## an O dangling bond (backed by one Hf) with added H near the interface of amorphous HfO2 on monolayer WS2, 2.0 Å into the amorphous HfO2 from interface 1
r2SCAN+rVV10 results
remark: one site in one model; a lower structure may be missing; not checked against measurements
reaction energy for passivation exchanging atoms with gas-phase H$_{2}$, Fermi level at mid-gap of monolayer WS$_{2}$, exothermic negative: -2.07 eV

## cubic ZnS (F-43m) doped with Cl on 1.56% of the S sites (4.0×10²⁰ cm⁻³), periodic array of neutral dopants, at the undoped r2SCAN lattice, no spin-orbit coupling
r2SCAN meta-GGA results
remark: not checked against measurements
Fermi level position above the CBM: 0.716 eV